Calculated properties

| compound | space group | method | remark | result |
|---|---|---|---|---|
| monoclinic PtZrHfTe6 | No. 8 | r²SCAN+rVV10 | - | mass density 7.653 g/cm³; mean nearest-neighbour distance 2.759 angstrom; a-axis lattice constant 15.38 angstrom; unit cell dimension b 3.986 angstrom; lattice parameter c 9.165 angstrom; conventional-cell β 108.1 deg |
| tetragonal Mn2Mg2SeTe3 | No. 115 | HSE | not the ground state | mass density 4.085 g/cm³; mean nearest-neighbour distance 2.716 angstrom; a-axis lattice constant 4.481 angstrom; lattice parameter c 12.56 angstrom; ⟨dNN⟩ (Mn site, 4-fold coordination) 2.689 angstrom |